DFT results

amorphous Ga2O3, O atom (bonded to 3 Ga; 3.10 Å from the defect) at an O vacancy (charge 0; the missing O was bonded to 3 Ga; nearest metals Ga at 1.5 Å, Ga at 1.6 Å, Ga at 2.2 Å, Ga at 3.4 Å and Ga at 3.5 Å)
functional: LAK on r²SCAN geometries
remark: such values missed their lab check; a learned potential made the glass
¹⁷O quadrupole coupling C_Q (eQV_zz/h): 5.37 MHz

monoclinic (P21/c) HfO2 with Ba on 3.12% of the cation sites and compensating vacancies on 1.56% of the O sites, clamped to the polar phase's (111) plane at -2% biaxial strain, in its own lowest orientation, one quasi-random Hf31BaO63 cell
functional: PBEsol
remark: not checked against measurements; the monoclinic phase is strongly distorted
one third of the trace of the static dielectric tensor at fixed strain: 25.6
εzz(0) at fixed strain, z along the film normal, long axis ≈55° and twofold axis ≈55° from z, z within its acute angle: 30.9
tr(ε∞)/3: 4.93
lowest principal clamped static permittivity ε^S: 20.1
middle principal static relative permittivity at fixed strain: 23.3
largest principal low-frequency dielectric constant, clamped (fixed strain): 33.3

HfBr4 adsorbed on amorphous SiO2 with 2.1 OSiMe3 and 2.1 OH per nm², coverage 0.69 per nm², intact
functional: ωB97M-V//r²SCAN+rVV10
remark: not checked against measurements; distant slab atoms move, so it may depend on the cell's size; one small patch, and a learned potential made the glass; the surface is metastable, as it has a lower form
Ead (negative values indicate attraction to the surface): -1.62 eV

clean W(110), Cl atom (bonded to 3 W of the surface) of reacted SiMe3Cl (split into C3H9Si (on W) and Cl (on W)), coverage 0.88 per nm²
functional: r²SCAN on r²SCAN+rVV10 geometries
remark: other products may be lower
Cl Bader charge (ground state): -0.66 e
final-state Bader charge of Cl, including the core-hole charge: -0.14 e
change in adsorbate Bader electron population from the ground state to the core-hole state (overestimates electron transfer): 0.52

bare Si0.5Ge0.5(100), with buckled dimers (p(2×2)), C atom (in C2H6Al; bonded to 3 H and Al, and to Si of the surface) of reacted AlMe3 (split into C2H6Al (on Ge and Si) and CH3 (on Si)), coverage 0.82 per nm²
functional: r²SCAN on r²SCAN+rVV10 geometries
remark: one random arrangement of the alloy; other products may be lower
C Bader charge (ground state): -0.85 e
final-state Bader charge of C, including the core-hole charge: -1.49 e
change in adsorbate Bader electron population from the ground state to the core-hole state (overestimates electron transfer): 0.36

gas-phase reaction Rh(MeCp)(C2H4)2 + H2 → RhH(C2H4)2 + MeCpH
functional: PBE0-D3(BJ)
remark: not checked against measurements
reaction enthalpy at 298 K: 163.2 kJ mol⁻¹
entropy change of the reaction at 298 K and 1 bar: 78 J/(mol K)

SiH2(GeH3)-H + H2O (aqueous Si-H cleavage, SiGe cluster model), 3 further explicit waters, in pure water, direct path with no adduct
functional: ωB97M-V/SMD//B3LYP-D4
remark: this method missed its lab check; the change with temperature is unreliable
ΔG‡ at 80 °C (maximum rise in G from the reactants or any prior minimum): 139.7 kJ mol⁻¹
lg(k/s⁻¹) per bond from Eyring theory in pure H2O at 80 °C: -7.8
ΔG‡ at 160 °C (maximum rise in G from the reactants or any prior minimum): 153.2 kJ mol⁻¹
lg(k/s⁻¹) per bond from Eyring theory in pure H2O at 160 °C: -5.5

surface-bound N(CH3)2 on the Al-terminated (001) plane of theta-phase CuAl2, 1.46 nm² cell
functional: r²SCAN+rVV10//rev-vdW-DF2
remark: not checked against measurements; the surface itself rearranges; may be far too high, as forms that rebuild the surface were set aside
ΔEf per adsorbate at θ = 6.8 nm⁻² (ref. CH4(g), NH3(g), H2(g)): 1.88 eV

a-InGaZnO4 at a low density of 5.53 g/cm³, O atom (bonded to 1 In, 2 Ga and 1 Zn; 3.08 Å from the defect) at an O vacancy holding one H (charge +1; as H on metal; the missing O was bonded to 2 In, 1 Ga and 1 Zn; nearest metals Ga at 1.8 Å, In at 2.2 Å, In at 2.6 Å, Zn at 3.6 Å and Zn at 3.7 Å)
functional: r²SCAN
remark: such values missed their lab check; a learned potential made the glass; includes a lasting rearrangement of the glass
¹⁷O quadrupole coupling C_Q (eQV_zz/h): -3.17 MHz
EFG asymmetry parameter η: 0.78

reaction Ga(OH)2(H2O)-OGa(OH)2(H2O) + HO2⁻ (aq, Ga-O cleavage, anion O-O bond kept, Ga2O3 cluster model), 3 further explicit waters, etchant at 1 mol/L, a path on which the metal first binds the new group
functional: PBE0-D3(BJ)/SMD//B3LYP-D4
remark: this method missed its lab check; the metal has fewer neighbors than in many solids, so may react far more easily than its film; the metal may hold too few waters; ωB97M-V's barriers on metals are below measured ones; forms with a further bridge, which can be much lower, were left out
ΔG‡ at 25 °C (maximum rise in G from the reactants or any prior minimum): 47.7 kJ mol⁻¹
base-10 logarithm of the per-bond Eyring rate in s⁻¹ at 25 °C and an etchant concentration of 1 mol L⁻¹: 4.4

isolated neutral Na–Tl diatomic system, lowest electronic state found, relative to the separate atoms
functional: scalar-relativistic ωB97M-V
remark: not checked against measurements; lacks spin-orbit coupling, which matters here
interaction energy at a separation of 2.6 Å: -0.314 eV
interaction energy at a separation of 2.8 Å: -0.612 eV

zinc blende InP, oxygen-on-phosphorus substitution, neutral, 1 unpaired electron, 1e20 defects/cm³
functional: r²SCAN + T-matrix and Boltzmann transport
remark: this method missed its lab check; leaves out scattering by the defect's spin or reorientation
average phonon-defect scattering rate at 0.5 THz due to the mass difference only: 0.00085 ns⁻¹
average phonon-defect scattering rate at 1 THz due to the mass difference only: 0.017 ns⁻¹
average phonon-defect scattering rate at 1.5 THz due to the mass difference only: 0.14 ns⁻¹
average phonon-defect scattering rate at 2 THz due to the mass difference only: 0.73 ns⁻¹
average phonon-defect scattering rate at 3 THz due to the mass difference only: 0.56 ns⁻¹